Q: What does r²SCAN give for Ag6 In1 Sb1 [P4/mmm]?
A: The lattice constant a is 4.202 Å and the lattice constant c is 8.539 Å.

Q: What does r²SCAN give for Ag1 Al2 Au1 [P1̄]?
A: The lattice constant a is 6.309 Å, the lattice constant b is 6.545 Å, the lattice constant c is 6.574 Å, the density is 8.799 g/cm³, the mean distance to the nearest neighbour is 2.620 Å and the mean distance from Ag to its 11 nearest neighbours is 2.854 Å.

Q: What does GGA-PBEsol give for Ge7 S1 Se5 Te1 [Cm]?
A: The lattice constant a is 6.808 Å, the lattice constant b is 3.939 Å and the lattice constant c is 23.12 Å.

Task: estimate the r²SCAN result for Bi incorporated on the Hg sublattice in Hg1 Mg1 S3 Zn1 [C2] (on 1 of 5 sublattice sites).
Answer: lattice constant a 5.625 Å, lattice constant b 17.52 Å, lattice constant c 3.961 Å, mean distance from the doped site to its 4 nearest neighbours 2.787 Å and change in volume per atom 2.032 %

Task: estimate the r²SCAN result for Co1 Ni5 Zn6 [Cmmm].
Answer: lattice constant a 3.988 Å, lattice constant b 11.97 Å, lattice constant c 5.812 Å, density 8.916 g/cm³, mean distance to the nearest neighbour 2.463 Å and shortest distance between two atoms 2.459 Å

Task: estimate the r²SCAN result for Br incorporated on the Se sublattice (site 2 of 2) in Pb8 S3 Se4 Te1 [P4/mmm] (on 1 of 8 sublattice sites).
Answer: lattice constant a 4.379 Å, lattice constant c 24.65 Å, mean distance from the doped site to its 6 nearest neighbours 3.154 Å and change in volume per atom 1.179 %

Q: What does r²SCAN give for Ga1 Pt1 Zr1 [P6̄2m]?
A: The lattice constant a is 7.127 Å, the lattice constant c is 3.600 Å, the density is 11.20 g/cm³, the mean distance to the nearest neighbour is 2.690 Å and the mean distance from Ga to its 4 nearest neighbours is 2.631 Å.

Task: estimate the GGA-PBEsol result for a (110)-cut slab of Ni1 V1 (around 9 Å thick, {100} surface in the parent cubic setting).
Answer: lattice constant a 3.518 Å, lattice constant b 3.690 Å, mean distance to the nearest neighbour 2.442 Å and height between the outermost atoms 6.962 Å

Q: What does r²SCAN give for Sc3In5 [Cmmm]?
A: The lattice constant a is 8.896 Å, the lattice constant b is 8.982 Å and the lattice constant c is 4.509 Å.

Q: What does r²SCAN give for Fe1 Mn3 P2 [Pm] (remark: doubtful)?
A: The lattice constant a is 6.035 Å, the lattice constant b is 3.555 Å and the lattice constant c is 6.744 Å.

Task: estimate the r²SCAN result for Pb incorporated on the Ag sublattice in Ag1 F4 Na1 O4 V2 [P2/c] (on 1 of 4 sublattice sites).
Answer: lattice constant a 10.31 Å, lattice constant b 5.854 Å, lattice constant c 4.990 Å, mean distance from the doped site to its 6 nearest neighbours 2.489 Å and change in volume per atom 1.814 %

Q: What does r²SCAN give for Mg5 Zn1 [P4/mmm]?
A: The lattice constant a is 3.162 Å, the lattice constant c is 12.57 Å, the density is 2.470 g/cm³, the mean distance to the nearest neighbour is 2.998 Å and the shortest distance between two atoms is 2.835 Å.